First-principles data

formula & space group & case & theory & remark & result \\
\hline
alpha-Al$_2$O$_3$ & R$\bar{3}$c & Al-site Mn (MnAl), charge -1, spin 5/2, about C3 symmetry, nucleus: O with 3 Al at 1.81 to 1.93 Å and 1 Mn at 2.21 Å, 2.21 Å from the atom with the most spin, mean of 3 alike & r2SCAN on HSE06 geometries & in a test radical the isotropic part was over 25% off the all-electron value & ¹⁷O isotropic hyperfine coupling constant -9.87 MHz; anisotropic part b of the ¹⁷O hyperfine interaction (A∥ = a$_{iso}$ + 2b) -1.78 MHz \\
HfO2 & Pca21 & C on O's site next to Mg on Hf's site, charge +1, spin 1/2, on the O site with 3 Hf at a mean 2.10 Å, about C1 symmetry, nucleus: O with 4 Hf at 2.09 to 2.29 Å, 2.59 Å from the atom with the most spin & HSE06 & the electron may be partly the host's own & ¹⁷O isotropic hyperfine coupling constant -9.40 MHz; anisotropic part b of the ¹⁷O hyperfine interaction (A∥ = a$_{iso}$ + 2b) -3.34 MHz; e²qQ/h for ¹⁷O -1.27 MHz; EFG asymmetry parameter η 0.43; Voronoi spin population of the atom 0.025 electrons; site-projected net spin of s character (PAW sphere) 0.001 electrons \\